First-principles data

With r²SCAN, we obtain for an O atom (bonded to 3 In and 1 Ga; 2.76 Å from the defect) at interstitial H (charge +1; as a hydroxyl; nearest metals Ga at 2.4 Å, Zn at 2.7 Å, In at 2.7 Å, Ga at 2.8 Å and In at 3.0 Å) in In-Ga-Zn oxide (amorphous, 1:2:1 metal atomic ratio) (remark: such values missed their lab check; a learned potential made the glass; the sign means little, as η is near 1) a quadrupole coupling C_Q of ¹⁷O of -3.18 MHz and a field-gradient asymmetry η of 0.90.
Calculations on tetragonal (P42/nmc) HfO2 with Ce on 6.25% of the cation sites (stress-free, one quasi-random Hf30Ce2O64 cell) with HSE06 on r2SCAN+rVV10 geometries (remark: the same calculation in r2SCAN+rVV10 missed its lab check) yield an energy relative to the polar Pca21 phase of 64.2 meV per formula unit.
Calculations on the band of the N-H stretch of NH bonded to Al and Hf (one mode per cell) at the reacting site after the step N-H* + Hf(NMe2)4 → N-Hf(NMe2)3* + HNMe2 on AlN(10-10) surface with each top-layer Al capped by one NH2 and each top-layer N by one H (cell area 0.9 nm²) with PBEsol (remark: not checked against measurements; the product may have lower forms) yield an infrared intensity (per cell, field normal to the surface) of 0.4 km/mol.
With r²SCAN, we obtain for a substitutional Sc dopant (Sc_Si) in diamond cubic Si in Fd-3m, No. 227 (charge state -1) (remark: its structure depends on the supercell's size) a distance from Sc to Si (the 4 nearest Si) of 2.60 Å and a stretching force constant between Sc and Si (the 4 nearest Si) of 7.5 eV/Å².
Calculations on SiFI3(ads) on PtSi(011) (b < a < c setting) with outermost Si layer with RPBE//rev-vdW-DF2 (remark: the same calculation in rev-vdW-DF2 missed its lab check; a pose with a barely broken bond is lower; some starts fell apart, so it may be short-lived) yield an adsorption energy (negative if bound) of 0.31 eV and a formation energy (against HF(g), SiH4(g), HI(g) and H2(g)) of -2.50 eV.
With scalar-relativistic r2SCAN, we obtain for an isolated pair of neutral W and Ir atoms (lowest electronic state found) a highest occupied orbital energy (0.45 Å apart) of -3.62 eV, a highest occupied orbital energy (0.5 Å apart) of -2.98 eV, a highest occupied orbital energy (0.6 Å apart) of -4.07 eV, a highest occupied orbital energy (0.7 Å apart) of -4.49 eV, a highest occupied orbital energy (0.8 Å apart) of -4.67 eV and a highest occupied orbital energy (0.9 Å apart) of -4.74 eV.
Calculations on gaseous ZnMe(hfac) (name: (hexafluoroacetylacetonato)(methyl)zinc) with ωB97M-V//ωB97X-D3(BJ) (remark: not checked against measurements) yield a vertical ionization energy of 10.02 eV, an adiabatic ionization energy of 9.51 eV, a vertical electron affinity of 1.23 eV, an adiabatic electron affinity of 1.77 eV and an anion vertical detachment energy of 2.21 eV.
Calculations on a C atom (bonded to 3 H and C; one of 2 alike) of intact adsorbed acetylacetone (enol) on hydroxylated m-HfO2(-111) with terminal and bridging OH coverages of 2.3 and 2.3 nm⁻² (coverage 0.76 × 10¹⁴ cm⁻²) with r2SCAN+rVV10 (remark: at best metastable, as a reacted form is lower; a bond of the surface opens) yield a bond length C-H of 1.09 Å, a bond length C-C of 1.52 Å and a height above the adsorbate-free surface's top heavy atom of 1.8 Å.
With PBEsol ΔSCF on HSE06 geometries, we obtain for a Si atom (bonded to 4 O at 1.60 to 1.61 Å; 5.7 Å into the amorphous SiO2 from the interface) in a stack of amorphous Y2O3 on amorphous SiO2 (remark: atoms' shifts narrowly missed their lab check; one small model of the interface; the frozen core made Si's shifts 12% too large in test molecules) a core-level Si 2p binding-energy shift (relative to the mean line inside the amorphous SiO2) of -0.16 eV, an initial-state part of the Si 2p shift (relative to the mean line inside the amorphous SiO2) of -0.14 eV and a final-state (screening) part of the Si 2p shift (relative to the mean line inside the amorphous SiO2) of -0.02 eV.
With r²SCAN, we obtain for a Ga atom (neighbours O at 1.82, 1.85, 1.86 and 1.89 Å; nearest metal Ga at 3.09 Å; 4.36 Å from the defect) at an O vacancy (charge +1; the missing O was bonded to 3 Ga; nearest metals Ga at 1.8 Å, Ga at 2.2 Å, Ga at 2.2 Å, Ga at 2.7 Å and Ga at 3.4 Å) in amorphous indium gallium oxide with an atomic In:Ga ratio of 1:5 (remark: not checked against measurements; a learned potential made the glass; this method's Ga and In couplings were 30 to 70% too small in two measured radicals; the isotropic part lacks core polarization; this form is never the stable one in HSE06) an isotropic ⁶⁹Ga hyperfine coupling of 103 MHz, a principal ⁶⁹Ga hyperfine value (smallest in size) of 99.0 MHz, a principal ⁶⁹Ga hyperfine value (middle in size) of 100 MHz and a principal ⁶⁹Ga hyperfine value (largest in size) of 109 MHz.
Calculations on MoCl5 adsorbed on a full inhibitor layer of trimethoxy(propyl)silane (bound by Si(nPr)(OMe)3 + H* → SiC5H13O2* + CH4O; 2.8 per nm²) on amorphous SiO2 surface bearing 4.1 OH groups per nm² (1.45 nm² supercell) with r2SCAN+rVV10 (remark: one patch of a glass that a learned potential made; the slab has a lower form) yield a shortest distance from the molecule's Cl to an inhibitor's H of 2.76 Å, a height of the precursor's Mo above the undisturbed layer's top heavy atom of 1.6 Å and a net Bader charge of the adsorbed molecule of -0.02 e.
Calculations on an O atom (bonded to 2 Ga and 1 Zn; 3.03 Å from the defect) at an O vacancy holding one H (charge -1; as H on metal; the missing O was bonded to 3 Ga; nearest metals Ga at 1.8 Å, Ga at 1.9 Å, Ga at 2.3 Å, Zn at 3.1 Å and Zn at 3.2 Å) in amorphous gallium zinc oxide with an atomic Ga:Zn ratio of 1:1 with r²SCAN (remark: such values missed their lab check; a learned potential made the glass; metals trap two of the electrons, and in HSE06 such forms are almost never as stable as charge +1) yield a quadrupole coupling C_Q of ¹⁷O of 5.94 MHz and a field-gradient asymmetry η of 0.22.
Calculations on a C atom (bonded to H, 2 C and Hf; one of 5 alike) of intact adsorbed HfCp(NMe2)3 on clean Ru(0001) (coverage 0.99 × 10¹⁴ cm⁻²) with RPBE ΔSCF on r2SCAN+rVV10 geometries (remark: not checked against measurements; the hole is probably overscreened in this small cell; a charge-transfer final state, so the main line may lie higher) yield a core-level C 1s binding-energy shift (relative to C bonded to H, 2 C and Hf in gaseous HfCp(NMe2)3, after adding the adsorbate-free surface's work function) of 0.15 eV.
Calculations on Sn substituting for Ga at a prismatic stacking fault (PSF) on (11-20) in GaN in P6_3mc, No. 186 (fault vector 1/2[1-101], defect charge q = +1) with HSE06 on r2SCAN geometries (remark: not checked against measurements) yield a segregation energy (on the site nearest the fault plane, negative if bound) of -0.015 eV.
Calculations on an O atom (bonded to 3 In and 1 Ga; 3.49 Å from the defect) at interstitial H (charge +1; as a hydroxyl; nearest metals Zn at 2.2 Å, In at 2.6 Å, In at 2.7 Å, In at 2.8 Å and In at 2.9 Å) in amorphous In-Ga-Zn oxide (In:Ga:Zn = 10:1:1) with HSE06 on r2SCAN geometries (remark: such values missed their lab check; a learned potential made the glass) yield a quadrupole coupling C_Q of ¹⁷O of -1.88 MHz.
With r2SCAN+rVV10, we obtain for a short-circuited WN(0001)/HfO2(111)/WN(0001) capacitor with a polar Pca2_1 film and W-terminated electrodes (6 cation planes thick, NiAs-type WN strained to fit the film, abrupt single-domain model, polarization counted from cubic fluorite, at the interface that the polarization points toward) (remark: not checked against measurements; the electrode is strained by up to 5.0%) a distance from the film's outermost cations to the electrode's first plane of 2.78 Å, a buckling of the electrode's first plane of 0.17 Å, a Bader charge of the nearer half of the electrode of 0.03 e/nm², a mean Bader charge of the film's outermost O of -1.29 e and a greatest height of the film's O beyond its outermost cations of 1.16 Å.
With harmonic transition-state theory on r2SCAN+rVV10//rev-vdW-DF2, we obtain for the reaction CH2CHC* → CHCHC* + H* on Si-terminated NiSi2(111) (remark: the same calculation in rev-vdW-DF2 missed its lab check on barriers) a log10 of the forward rate constant in s⁻¹ (200 °C) of -3.0, a log10 of the forward rate constant in s⁻¹ (300 °C) of -0.2, a log10 of the forward rate constant in s⁻¹ (400 °C) of 1.8 and a log10 of the backward rate constant in s⁻¹ (300 °C, per site at unit coverages) of 0.4.
Calculations on the α-Al2O3(0001)-supported Pd_5 cluster (bare support) (lowest-energy structure found, unreacted with the surface) with r2SCAN+rVV10 (remark: this method missed its lab check) yield a binding energy per atom against isolated adatoms (positive if bound) of 1.02 eV, an energy to detach one atom as an isolated adatom of 1.27 eV, a binding energy per atom against free atoms (positive if bound) of 2.86 eV and an energy to split into adsorbed clusters of 3 and 2 atoms of 2.31 eV.
Calculations on a free-standing (110) film of 4 cation layers cut from rutile (P42/mnm) GeO2 (bare) with PBEsol on r2SCAN+rVV10 geometries (remark: not checked against measurements) yield a surface energy (mean of both faces) of 1.0 J/m², an energy relative to the bulk rutile (P42/mnm) phase of 279.1 meV per cation and a magnitude of the difference between its faces' vacuum levels of 0.00 eV.
Calculations on the reaction Mo(CO)6 → Mo(CO)5* + CO on a-Si2N2O (NH2: 1.7 nm⁻², OH: 3.4 nm⁻², NH: 3.4 nm⁻²) (1.18 nm² slab cell, gas phase at 10 Pa) with transition-state theory on optB88-vdW//r2SCAN+rVV10 (remark: r2SCAN+rVV10 missed its lab check on sticking probabilities; its edge-sharing tetrahedra may be unusually reactive; one patch of a glass that a learned potential made; the slab has a lower form) yield a log10 of the net rate per site in s⁻¹, ignoring competing reactions (150 °C) of -5.7, a log10 of the net rate per site in s⁻¹, ignoring competing reactions (250 °C) of -4.6, a log10 of the net rate per site in s⁻¹, ignoring competing reactions (350 °C) of -3.8 and a log10 of the net rate per site in s⁻¹, ignoring competing reactions (450 °C) of -3.2.
With r2SCAN+SOC, we obtain for Heusler InAg2Sc (crystal structure from r2SCAN) a ballistic conductance per area (across the (001) plane) of 0.464 ×10¹⁵ S/m², a ballistic conductance per area (across the (110) plane) of 0.471 ×10¹⁵ S/m² and a ballistic conductance per area (across the (111) plane) of 0.504 ×10¹⁵ S/m².
With PBE0-D3(BJ)//ωB97X-D3(BJ), we obtain for gaseous MnMe2 (name: dimethylmanganese) a vertical ionization energy of 8.46 eV.
With transition-state theory on r2SCAN+rVV10, we obtain for the reaction Si-O + NH3 → Si-NH2 + H-O of one molecule with one Si-O bond in porous organosilicate glass (SiCOH) with two methyl groups to three Si (modelled as Si27C18O45H54) (at one 1.62 Å bond picked as typical, with the attacked Si bonded to 3 O and 1 C, and the leaving O to 2 Si at an angle of 152° to the bond) (remark: not checked against measurements; the glass is a bond-switching model; no tunnelling or back reaction) a log10 of the prefactor in s⁻¹ (including the zero-point term, 25 °C) of 11.4, a log10 of the rate constant in s⁻¹ (once the molecule is beside the bond, 400 °C) of -3.5, a log10 of the rate per bond in s⁻¹ (in equilibrium with the gas at 1 bar, 400 °C) of -6.4, a log10 of the prefactor in s⁻¹ (including the zero-point term, 400 °C) of 10.9, a log10 of the rate constant in s⁻¹ (once the molecule is beside the bond, 900 °C) of 2.4 and a log10 of the rate per bond in s⁻¹ (in equilibrium with the gas at 1 bar, 900 °C) of -1.3.
Calculations on Ta at an interstitial site (Ta_i) in cubic BAs in F-43m, No. 216 (defects of charge +1 at 1 × 10²⁰ cm⁻³, no scattering by free electrons or holes) with r2SCAN + T-matrix and Boltzmann transport (remark: this method missed its lab check on dopants that give free carriers) yield a lattice thermal conductivity at 200 K of 82.0 W/(m K), a lattice thermal conductivity at 400 K of 56.8 W/(m K) and a lattice thermal conductivity at 600 K of 47.1 W/(m K).